Simulation summary

When Sr$_2$IrGa$_3$ (space group P6$_3$/mmc, no. 194) is calculated with r2SCAN, the electronic DOS at the Fermi energy is 0.43 per eV per atom.

When C20H28Br2N8 (space group P-1) is calculated with r²SCAN+rVV10, the electron band mass is 3.30 m0.

When CaPd$_2$Ga$_5$ (space group Immm, no. 71) is calculated with r2SCAN, the plasma energy is 5.30 eV, the Fermi-surface rms average of v$_F$ is 8.76 ×10⁵ m/s, the ρλ is 16.1 ×10⁻¹⁶ Ω m², the lowest plasma frequency ω$_p$ is 4.66 eV, the max. plasma freq. is 5.78 eV and the resistivity × MFP along the best axis is 14.0 ×10⁻¹⁶ Ω m².

When (NH$_4$)$_2$CrCl$_5$·H$_2$O (space group Pnma, no. 62) is calculated with r²SCAN+U+rVV10, the electron effective mass along the b axis is 2.8 m0, the effective mass of electrons along the crystallographic a axis is 5.5 m0 and the electron effective mass along c is 6.3 m0.

We ran r2SCAN on TaCoAu (space group Cmcm, no. 63) and found that its E$_f$ is -0.07 eV/atom.

We ran r²SCAN shifted to the HSE06 gap on AgVF$_6$ (space group R$\bar{3}$, no. 148) and found that its long-wavelength limit of the optical refractive index n$_∞$ is 2.09, its optical dielectric constant is 4.36, its n(589 nm) is 3.00, its long-wavelength birefringence is 0.106, its double refraction for 589 nm light is 0.230 and its direct absorption onset at α = 1 μm⁻¹ is 2.21 eV.

When CoNi4Pt3 (space group P4/mmm) is calculated with r2SCAN, the elastic stiffness constant C$_{11}$ is 348 GPa, the elastic stiffness constant C$_{12}$ is 157 GPa, the elastic stiffness constant C$_{13}$ is 202 GPa, the elastic stiffness constant C$_{33}$ is 262 GPa, the elastic stiffness constant C$_{44}$ is 136 GPa and the elastic stiffness constant C$_{66}$ is 82.3 GPa.

We ran r2SCAN on Hf$_2$FeGa (space group P4/mmm, no. 123) (remark: metallic, and in good metals electrons carry most of the heat) and found that its ratio of bulk modulus to shear modulus is 2.35, its longitudinal sound velocity is 4.23 km s⁻¹, its transverse sound velocity is 2.21 km s⁻¹, its average sound velocity is 2.47 km s⁻¹, its Debye temperature is 285 K and its κ$_L$,min is 0.72 W m-1 K-1.